Simulation summary

Within GGA-PBEsol, S substituting for N in Li2CeN2 (space group P-3m1) (1 in 12) is found to have a cell length a of 3.590 Å, a length of lattice vector c of 5.543 Å, an average nearest-neighbor distance at the 7-coordinate dopant site of 2.493 Å and a lattice volume change on a per-atom basis of 4.558 %. A sheet of InAsS3 was studied in r²SCAN, where its cell length a equals 3.697 Å, its unit-cell edge length b equals 6.365 Å and its thickness t measured between outermost atomic centres equals 6.361 Å. Substitutional germanium on the aluminum site in MgInAlSe$_4$ (space group I$\bar{4}$) (1/8 substitution) was studied in r²SCAN, where its cell length a equals 5.926 Å, its length of lattice vector c equals 11.00 Å, its average nearest-neighbor distance at the 4-coordinate dopant site equals 2.534 Å and its lattice volume change on a per-atom basis equals 0.368 %. Within r²SCAN, Pd2Au3In (space group Fddd) is found to have a cell length a of 5.810 Å, a unit-cell edge length b of 8.146 Å and a length of lattice vector c of 17.22 Å. Within r²SCAN, substitutional cadmium on the lithium site (site 1 of 2) in wurtz-kesterite Li$_2$ZnGeSe$_4$ (1/8 substitution) is found to have a cell length a of 6.646 Å, a unit-cell edge length b of 6.960 Å, a length of lattice vector c of 10.58 Å, an average nearest-neighbor distance at the 4-coordinate dopant site of 2.669 Å and a lattice volume change on a per-atom basis of 1.677 %. Within r²SCAN, Sr$_3$Al$_2$MoO$_9$ (space group P$\bar{3}$m1) is found to have a cell length a of 5.422 Å and a length of lattice vector c of 6.670 Å. Within r²SCAN, IrB (space group Cmcm) is found to have a cell length a of 3.990 Å, a unit-cell edge length b of 5.851 Å, a length of lattice vector c of 3.935 Å, a calculated density of 14.68 g/cm3, a mean nearest-neighbour distance of 2.102 Å and a minimum nearest-neighbour distance of 2.102 Å. Substitutional cadmium on the aluminum site in ZnAlAsS (space group R3m) (1/16 substitution) was studied in r²SCAN, where its cell length a equals 3.934 Å, its length of lattice vector c equals 19.18 Å, its average nearest-neighbor distance at the 4-coordinate dopant site equals 2.557 Å and its lattice volume change on a per-atom basis equals 0.703 %.